DFT-r2SCAN run on TiTa2CN2 (Ama2) finished: e-ph coupling constant = 1.133, mean free path of electrons at 300 K = 2.906 nm
DFT-PBEsol run on B2 RhAl (Pm-3m) finished: e-ph coupling constant = 0.115, mean free path of electrons at 300 K = 55.75 nm
DFT-r2SCAN run on Al3Ge (Pm-3m) (remark: doubtful) finished: e-ph coupling constant = 1.016, mean free path of electrons at 300 K = 8.588 nm
DFT-r2SCAN run on NiPtRu2 (Pmm2) finished: e-ph coupling constant = 0.397, mean free path of electrons at 300 K = 5.660 nm